Computed values

r2SCAN+rVV10 predicts that Ti3Se4Te2 [P3m1] (on the lattice of Hf3Se4Te2) (remark: doubtful: the average over energy may be far from the value at the Fermi level itself, and can even change the other way) has an average DOS within approximately ±0.2 eV of the Fermi level of 0.358 states/eV per atom.
r2SCAN+rVV10+SOC predicts that rhombohedral Ge2S3 [R-3m, #166] has an average DOS within approximately ±0.2 eV of the Fermi level of 0.292 states/eV per atom.
GGA-PBEsol predicts that YGe3 [Cmcm] (+1.6% biaxial strain in the (010) plane) has an average DOS within approximately ±0.2 eV of the Fermi level of 0.335 states/eV per atom, an elastic strain energy of 5.275 meV atom⁻¹ and a mean in-plane stress (negative in compression) of 2.532 GPa.
LDA gives tetragonal MgLaSn2 [P4/mmm, #123] an average DOS within approximately ±0.2 eV of the Fermi level of 0.589 states/eV per atom.
GGA-PBEsol predicts that orthorhombic LaReSi2 [Cmcm, #63] (in the unit cell of LaMnSi2) has an average DOS within approximately ±0.2 eV of the Fermi level of 0.584 states/eV per atom.
WC predicts that VIr3 [P63/mmc] (remark: doubtful) has an average DOS within approximately ±0.2 eV of the Fermi level of 0.389 states/eV per atom.
HISS+SOC predicts that hexagonal TaRu2 [P63/mmc, #194] has an average DOS within approximately ±0.2 eV of the Fermi level of 0.539 states/eV per atom.
rVV10 predicts that orthorhombic Pd5Al3 [Cmmm, #65] has an average DOS within approximately ±0.2 eV of the Fermi level of 0.383 states/eV per atom.
mBEEF gives trigonal B3AlAsSb3 [P3m1, #156] an average DOS within approximately ±0.2 eV of the Fermi level of 0.136 states/eV per atom.
r²SCAN gives tetragonal La2MnO4 [I4/mmm, #139] (remark: not the ground state) an average DOS within approximately ±0.2 eV of the Fermi level of 0.333 states/eV per atom, a spin polarization P close to the Fermi level of -81.02 % and a largest atomic spin magnetic moment of 3.892 μ_B.
r2SCAN-L predicts that Ag2CuSiTe4 [I-42m] has an average DOS within approximately ±0.2 eV of the Fermi level of 0.537 states/eV per atom.
HSE gives RuPtAl2 [P4/mmm] an average DOS within approximately ±0.2 eV of the Fermi level of 0.115 states/eV per atom, a modulus of rigidity (Hill average) of 129.8 GPa, an isotropic Young's modulus in the Voigt–Reuss–Hill (VRH) scheme of 326.6 GPa, a VRH Poisson's ratio of 0.258, a v_L (polycrystal) of 6.076 km/s and a polycrystalline transverse sound velocity of 3.471 km/s.
GGA-PBEsol predicts that trigonal Zr4In2BN [P-3m1, #164] has an average DOS within approximately ±0.2 eV of the Fermi level of 0.427 states/eV per atom, a modulus of rigidity (Hill average) of 75.08 GPa, an isotropic Young's modulus in the Voigt–Reuss–Hill (VRH) scheme of 186.7 GPa, an elastic constant C11 of 224.6 GPa, an elastic constant C12 of 81.05 GPa and an elastic constant C13 of 65.35 GPa.
PBEsol+SOC gives tetragonal MgYCu2 [P4/mmm, #123] (in the unit cell of MgScCu2) an average DOS within approximately ±0.2 eV of the Fermi level of 0.547 states/eV per atom.
LDA predicts that TaAl [P4/nmm] has an average DOS within approximately ±0.2 eV of the Fermi level of 0.654 states/eV per atom and an average electron speed at the Fermi level of 4.585 10⁵ m/s.
LDA predicts that Ti4AuAsN2 [P-6m2] has an average DOS within approximately ±0.2 eV of the Fermi level of 0.479 states/eV per atom.
LDA gives hexagonal ZrGa2 [P6/mmm, #191] an average DOS within approximately ±0.2 eV of the Fermi level of 0.177 states/eV per atom.
LDA gives orthorhombic Sr2Au2ZnSi5 [Amm2, #38] (-1% strain applied along the [100] axis) an average DOS within approximately ±0.2 eV of the Fermi level of 0.357 states/eV per atom, an elastic strain energy of 0.444 meV atom⁻¹ and an applied uniaxial stress (σ > 0 for tension) of -0.736 GPa.
HSEsol gives cubic TiV4W [F-43m, #216] (under biaxial strain of +2% in the (001) plane) (remark: doubtful: the cells may differ in a second way, such as a distortion that only some of them made, so their differences needn't come from the stated change) an average DOS within approximately ±0.2 eV of the Fermi level of 0.607 states/eV per atom, an elastic strain energy of -1.792 meV atom⁻¹ and a mean in-plane stress (negative in compression) of 2.804 GPa.
LDA gives tetragonal Y2NBi [P4/nmm, #129] an average DOS within approximately ±0.2 eV of the Fermi level of 0.106 states/eV per atom.
HSE predicts that hexagonal MgGa2 [P6/mmm, #191] has an average DOS within approximately ±0.2 eV of the Fermi level of 0.253 states/eV per atom and an average electron speed at the Fermi level of 15.40 10⁵ m/s.
GGA-PBEsol gives orthorhombic Nb5Ag [Cmmm, #65] an average DOS within approximately ±0.2 eV of the Fermi level of 0.951 states/eV per atom, a modulus of rigidity (Hill average) of 60.29 GPa, an isotropic Young's modulus in the Voigt–Reuss–Hill (VRH) scheme of 162.5 GPa, a VRH Poisson's ratio of 0.348, a v_L (polycrystal) of 5.319 km/s and a polycrystalline transverse sound velocity of 2.571 km/s.
r2SCAN+SOC gives Sc3Sb2 [R-3m] an average DOS within approximately ±0.2 eV of the Fermi level of 0.933 states/eV per atom.
LDA predicts that β-WB (+2.4% strain applied along the [010] axis) has an average DOS within approximately ±0.2 eV of the Fermi level of 0.417 states/eV per atom and an average electron speed at the Fermi level of 6.586 10⁵ m/s.
LDA predicts that orthorhombic Sc2Ru2Al [Immm, #71] (under biaxial strain of +1.6% in the (001) plane) has an average DOS within approximately ±0.2 eV of the Fermi level of 0.646 states/eV per atom.
LDA predicts that hexagonal ScCu2Al3 [P6/mmm, #191] has an average DOS within approximately ±0.2 eV of the Fermi level of 0.297 states/eV per atom, a modulus of rigidity (Hill average) of 84.71 GPa, an isotropic Young's modulus in the Voigt–Reuss–Hill (VRH) scheme of 205.1 GPa, an elastic constant C11 of 214.6 GPa, an elastic constant C12 of 55.36 GPa and an elastic constant C13 of 67.69 GPa.
r²SCAN predicts that tetragonal Au2Sn [I4/mmm, #139] has an average DOS within approximately ±0.2 eV of the Fermi level of 0.306 states/eV per atom, a direction-averaged Drude plasma frequency of 7.478 eV, a free-carrier plasma energy in the ab plane of 7.993 eV, an intraband plasma frequency ω_p (E ∥ c) of 6.321 eV, a mean ρ_0 × λ over crystal directions of 11.33 10⁻¹⁶ Ω m² and a basal-plane resistivity scaling figure of merit (ρ_0λ) of 10.13 10⁻¹⁶ Ω m².
mBEEF gives cubic BaSr3Pd [Pm-3m, #221] (remark: doubtful) an average DOS within approximately ±0.2 eV of the Fermi level of 0.853 states/eV per atom.
r²SCAN gives cubic Mn2IrSn [F-43m, #216] (remark: not the ground state) an average DOS within approximately ±0.2 eV of the Fermi level of 0.614 states/eV per atom, an average electron speed at the Fermi level of 3.832 10⁵ m/s, a spin polarization P close to the Fermi level of -43.03 % and a largest atomic spin magnetic moment of 4.122 μ_B.
HSE12s predicts that ScGe2InSe5 [P3m1] (on the lattice of ScGe2BiSe5) has an average DOS within approximately ±0.2 eV of the Fermi level of 0.279 states/eV per atom.
r2SCAN+SOC predicts that Lu3TeS2 [P-3m1] (on the lattice of La3TeS2) has an average DOS within approximately ±0.2 eV of the Fermi level of 0.639 states/eV per atom.
r2SCAN+D3(BJ) predicts that 1T-TiSe2 [P-3m1, #164] (ε = +2.4% along [1-100], all other strain components zero) has an average DOS within approximately ±0.2 eV of the Fermi level of 0.215 states/eV per atom, an average electron speed at the Fermi level of 2.887 10⁵ m/s, an elastic strain energy of 4.688 meV atom⁻¹ and an applied uniaxial stress (σ > 0 for tension) of 2.755 GPa.